Calculations on a near-interface V_As–H defect at Al$_2$O$_3$ on the cation-terminated In$_{0.5}$Ga$_{0.5}$As(001) surface (2.0 Å into the In0.5Ga0.5As from interface 1, the upper cation-terminated (001) face of In0.5Ga0.5As against Al2O3) with HSE06 (remark: one site in one model; includes a wider rearrangement of the stack; the passivant doesn't stay bonded at the defect; its depth differs with its charge; not checked against measurements) yield a H binding energy (positive if bound) relative to interstitial H 7.3 Å into In$_{0.5}$Ga$_{0.5}$As, Fermi level at the In$_{0.5}$Ga$_{0.5}$As VBM of 0.66 eV.

With r2SCAN on HSE06 geometries, we obtain for Sc on Mg's site next to Ti on Mg's site in MgO (Fm-3m) (charge 0, spin 3/2, about C2v symmetry, nucleus: Ti with 6 O at 2.17 to 2.23 Å, part of the defect and with the most spin) (remark: not checked against measurements; the sign means little, as η is near 1) a nuclear quadrupole coupling constant C$_Q$ of ⁴⁷Ti of -12.7 MHz.

Calculations on the etch step (*Si)2(*SiH)SiH + HCl(g) → (*Si)(*SiH)SiHCl + *SiH (HCl breaking the Si-Si back bond; doped with P; P in place of a subsurface Si, two bonds from the site) on (2×1)-reconstructed Si(100) surface with each dimer atom capped by a single H (1.18 nm² cell) with RPBE//r2SCAN+rVV10 (remark: not checked against measurements; a state is metallic, and so sensitive to the k-mesh) yield an adsorption energy of the pre-reaction complex (negative if exothermic) of 0.15 eV and a reaction energy at the most favourable site found (product relative to separated reactants) of 0.25 eV.

Calculations on the acid ionization [Ge(C$_6$H$_4$O$_2$)$_2$(H$_2$O)$_2$](aq) ⇌ H⁺(aq) + [Ge(C$_6$H$_4$O$_2$)$_2$(OH)(H$_2$O)]⁻(aq) (ligand, in any protonation state: catecholate) with PBE0-D3(BJ)/SMD//B3LYP-D4 with 12 explicit outer waters (remark: the same calculation in ωB97M-V/SMD missed its lab check; the method's mean absolute error on like measurements is 2.2 log units) yield an acid dissociation constant (pKa) at 25 °C of 1.1.